Computed values

| Compound | System | Method | Remark | Result |
|---|---|---|---|---|
| one Sb atom on substrate-free monolayer 1H-WSe2 with a W-centred vacancy complex that includes all six Se neighbours, three from each face | - | rev-vdW-DF2 on r2SCAN+rVV10 geometries | the same calculation in r2SCAN+rVV10 missed its lab check; the empty opening is metastable | binding energy (at its deepest site, against the free atom, positive if bound) 6.44 eV; energy relative to an adatom on the pristine sheet (at its deepest site) -6.15 eV |
| SiO2 in a low-density amorphous state | one H2O molecule, lowest-energy interstitial site of one cell, centre 2.69 Å from the nearest pristine host atom, shortest contact with the host H···O 2.11 Å, static configuration | r2SCAN+rVV10 | the glass is a bond-switching model | harmonic wavenumber of the guest with the glass held still (7th highest mode) 170 cm-1; harmonic wavenumber of the guest with the glass held still (8th highest mode) 150 cm-1; harmonic wavenumber of the guest with the glass held still (9th highest mode) 110 cm-1 |
| TiF4 adsorbed on Ru(0001), with a full layer of H in fcc hollows | coverage 0.99 per nm², intact | vdW-DF2 | not checked against measurements | adsorption energy (negative if bound) -0.25 eV |
| the reaction Ni(cyclo[CCHCHCHCH])* → Ni* + cyclo[CCHCHCHCH]* on Ni/Si-terminated NiSi(111) | - | rev-vdW-DF2 | this method missed its lab check; the saddle is mainly another motion than the bond's breaking | activation barrier from the adsorbed reactant 0.93 eV |
| the gas-phase ion-pair formation e⁻ + Hf(OMe)4(NCMe) → Hf(OMe)3(NCMe)⁺ + OCH3⁻ + e⁻ | NCMe: acetonitrile | PBE0-D3(BJ)//ωB97X-D3(BJ) | not checked against measurements | thermochemical threshold energy at 0 K 7.27 eV |
| gaseous Ni(CO)2 | name: dicarbonylnickel | CCSD(T)//ωB97X-D3(BJ) | not checked against measurements; a large triples correction | vertical ionization energy 8.23 eV |
| amorphous In-Zn-O with In:Zn = 1:1 | In atom (neighbours O at 2.11, 2.12, 2.17, 2.19 and 2.30 Å; nearest metal In at 3.17 Å; 7.27 Å from the defect) at an O vacancy holding one H (charge 0; as H on metal; the missing O was bonded to 2 In and 2 Zn; nearest metals In at 2.0 Å, Zn at 2.1 Å, In at 2.2 Å, Zn at 2.3 Å and Zn at 3.0 Å) | DFT-r2SCAN | not checked against measurements; a learned potential made the glass; it may ionize in a larger cell; this method's Ga and In couplings were 30 to 70% too small in two measured radicals; the isotropic part lacks core polarization; this form is never the stable one in HSE06 | isotropic ¹¹⁵In hyperfine coupling 125 MHz; principal ¹¹⁵In hyperfine value (smallest in size) 122 MHz; principal ¹¹⁵In hyperfine value (middle in size) 123 MHz; principal ¹¹⁵In hyperfine value (largest in size) 131 MHz |
| the gas-phase ion-pair formation e⁻ + SiMeBr3 → SiBr3⁻ + CH3⁺ + e⁻ | - | PBE0-D3(BJ)//ωB97X-D3(BJ) | not checked against measurements | thermochemical threshold energy at 0 K 10.70 eV |
| gas-phase reaction Ru(C2H5)Cp(CO)2 + SiH(NH2)3 → RuH(C2H5)(CO)2 + Si(NH2)3(cyclo[CHCHCHCHCH]) | second reactant: a molecular model of a hydride on nitride; surface modeled: silicon nitride | transition-state theory with Eckart tunneling on ωB97M-V//ωB97X-D3(BJ) | not checked against measurements; another of the model's groups binds in the highest saddle, which may lie too low | log10 of the reaction probability per collision (100 °C, high-pressure limit) -29.6; log10 of the reaction probability per collision (200 °C, high-pressure limit) -25.0; log10 of the reaction probability per collision (300 °C, high-pressure limit) -21.9; log10 of the reaction probability per collision (400 °C, high-pressure limit) -19.8 |
| monoclinic (P21/c) ZrO2 with Gd on 6.25% of the cation sites and Ta on 6.25% of the cation sites | stress-free, one quasi-random Zr28Gd2Ta2O64 cell | HSE06 on r2SCAN+rVV10 geometries | not checked against measurements | energy relative to the polar Pca21 phase -52.5 meV per formula unit |
| amorphous multicomponent oxide with In, Ga and Zn cations in a mole ratio of 10:1:1 | O atom (bonded to 3 In at 2.09 to 2.18 Å), defect-free quenched configuration #1 | DFT-r2SCAN | such values missed their lab check; a learned potential made the glass | quadrupole coupling C_Q of ¹⁷O 4.62 MHz; field-gradient asymmetry η 0.38 |
| bare TiN(100) slab | Mo(C6H6)2 adsorbed on a full inhibitor layer of acetylacetone (enol) (bound by Hacac → C5H7O2* + ½ H2; 3.4 per nm²), 1.78 nm² supercell | r2SCAN+rVV10 | not checked against measurements; a structure isn't fully relaxed; its electronic state is in doubt | molecular adsorption energy (negative if bound) -0.60 eV |